Simulation summary

Na<sub>3</sub>AgO<sub>2</sub> (Ibam, no. 72), vanadium-on-Na substitution, 8g (0, 0.26, 0.25); hybrid DFT (HSE06) (remark: further charges may be stable); (2+/0) thermodynamic transition level above the valence band edge: 1.94 eV; (2+/0) thermodynamic transition level below the conduction band edge: 0.34 eV; (0/2-) thermodynamic transition level above the valence band edge: 2.25 eV; (0/2-) thermodynamic transition level below the conduction band edge: 0.02 eV
YAuAl<sub>3</sub> (I4mm, no. 107), (1 0 1) facet, outermost layer Al, subsurface Al and Au; DFT (r2SCAN); work function Φ: 4.5 eV
BaC<sub>2</sub>S<sub>2</sub>O<sub>6</sub>F<sub>6</sub> (C2/c, no. 15); r²SCAN+rVV10; layer exfoliation energy: 9.4 meV/Å²; energy per atom required to isolate a layer from the bulk: 13 meV per atom; monolayer ionization energy: 8.10 eV; monolayer electron affinity: 0.84 eV; layer thickness d (between outermost atomic centres): 8.71 Å
AgGa2AsSe2 (I-4m2), Ag on Ga's site; r²SCAN+rVV10 with HSE06 band edges (remark: further charges may be stable); number of unpaired electrons (q = 0): 0.00; number of unpaired electrons (q = -1): 1; number of unpaired electrons (q = -2): 0.00
PtGeSeS<sub>2</sub> (C2/m, no. 12), (0 0 1) facet, outermost layer S, subsurface Ge, from the bulk band edges; hybrid DFT (HSE06); ionisation energy: 6.3 eV
Zn4P6ON12 (I-43m), N vacancy; r²SCAN with HSE06 band edges (remark: further charges may be stable); zero-phonon transition energy for hole capture by the q = -1 defect: 2.84 eV; lattice relaxation energy for hole capture by the -1 charge state: 0.73 eV; mean energy of the phonons coupled to hole capture by a centre of charge -1: 79 meV; classical hole capture barrier (q = -1): 1.51 eV; PL peak position for radiative hole capture by the -1 charge state: 2.11 eV; emission bandwidth at 300 K for hole capture by a center of charge -1: 0.60 eV
Ba<sub>2</sub>PtO<sub>3</sub> (Immm, no. 71), (0 0 1) facet, outermost layer O, subsurface Ba, from the bulk band edges; hybrid DFT (HSE06); ionisation energy: 2.6 eV
SmBS<sub>3</sub> (Pna2<sub>1</sub>, no. 33), (1 1 0) facet, outermost layer B, subsurface 2 S, from the bulk band edges; DFT (r2SCAN) (remark: 4f levels left out); ionisation energy: 6.6 eV
Sr2B5O9(OH)·H2O (P1), interstitial H, in the growth that favours it most; r²SCAN with HSE06 band edges; defect formation energy at mid-gap: 1.27 eV
Ba<sub>3</sub>NF<sub>3</sub> (P2<sub>1</sub>/m, no. 11), native F interstitial, Δμ from equilibrium with the host's decomposition products; r²SCAN with HSE06 band edges (remark: further charges may be stable); defect formation energy of the 0 charge state for E<sub>F</sub> at the valence band edge: 1.47 eV; defect formation energy of the -1 charge state for E<sub>F</sub> at the valence band edge: 2.16 eV
α-MnF<sub>4</sub>, (1 1 0) facet, outermost layer half a plane of F, subsurface half a plane of F, F and F, from the bulk band edges; hybrid DFT (HSE06); ionisation energy: 12.7 eV
CdSiP2 (I-42d), P on Cd's site; hybrid DFT (HSE06); zero-phonon transition energy for hole capture by the q = 0 defect: 1.08 eV; lattice relaxation energy for hole capture by the 0 charge state: 0.49 eV; mean energy of the phonons coupled to hole capture by a centre of charge 0: 25 meV; lower limit of the Huang-Rhys parameter for hole capture at q = 0: 19.4; classical hole capture barrier (q = 0): 0.18 eV; PL peak position for radiative hole capture by the 0 charge state: 0.59 eV
ZrCu<sub>2</sub>Zn (Fm-3m, no. 225), (1 0 0) facet, outermost layer half a plane of Cu, subsurface ZrZn; DFT (r2SCAN); outward displacement of the outermost Cu atoms relative to the slab centre: -0.16 Å
1T-CrTe<sub>2</sub> (P-3m1, no. 164); r²SCAN+rVV10; local magnetic moment on Cr: 2.96 μB; local magnetic moment on Te: -0.19 μB
PdSe (P4<sub>2</sub>/mbc, no. 135), As-on-Se substitution, site multiplicity 16, Wyckoff letter i, coordinates 0.11, 0.82, 0.22; r²SCAN with HSE06 band edges; (+/-) thermodynamic transition level above the valence band edge: 0.53 eV; (+/-) thermodynamic transition level below the conduction band edge: 0.39 eV
AlP<sub>0.492</sub>As<sub>0.508</sub> (F-43m, no. 216), random solid solution; DFT (r2SCAN); E<sub>form</sub>: -0.7 eV atom⁻¹
AgCuIn<sub>2</sub>S<sub>4</sub> (I-42m, no. 121), Ag vacancy, under the most favorable growth conditions for the defect; r²SCAN with HSE06 band edges; defect formation energy at mid-gap: 0.45 eV
Mg<sub>2</sub>CdS<sub>3</sub> (Fdd2, no. 43), V<sub>Mg</sub> migration, ion charge: 2, path: the easiest that leads in all three directions; r²SCAN on a learned potential's paths; 3D migration barrier: 0.83 eV
alpha-Be<sub>3</sub>N<sub>2</sub>, (1 1 1) facet, outermost layer 3 Be, subsurface 3 Be and 6 Be, from the bulk band edges; DFT (r2SCAN); ionisation energy: 4.7 eV
CaCuAuSi<sub>2</sub> (I-4m2, no. 119), (1 0 1) facet, outermost layer Cu, subsurface Si; DFT (r2SCAN); work function Φ: 4.9 eV
SrZn2F6 (C2/m), (010) surface, ending in SrZn2F6 over SrZn2F6; DFT (r2SCAN); surface energy γ: 0.5 J/m^2
Ba<sub>2</sub>TeSe<sub>5</sub> (Cm, no. 8), (0 0 1) facet, outermost layer Se, subsurface Ba and, on the other side, outermost layer BaSe<sub>2</sub>, subsurface Te; r²SCAN+rVV10; average surface formation energy: 0.37 J/m^2; average isotropic surface stress (positive = tensile): 0.5 N/m
LiBeN (P21/c), Al on Be's site; r²SCAN with HSE06 band edges; zero-phonon transition energy for hole capture by the q = 0 defect: 2.93 eV; lattice relaxation energy for hole capture by the 0 charge state: 1.04 eV; mean energy of the phonons coupled to hole capture by a centre of charge 0: 73 meV; lower limit of the Huang-Rhys parameter for hole capture at q = 0: 14.2; classical hole capture barrier (q = 0): 0.86 eV; PL peak position for radiative hole capture by the 0 charge state: 1.89 eV
HfGe<sub>2</sub>F<sub>8</sub> (C2/m, no. 12); r²SCAN+rVV10; layer exfoliation energy: 14.4 meV/Å²; energy per atom required to isolate a layer from the bulk: 44 meV per atom; monolayer ionization energy: 7.32 eV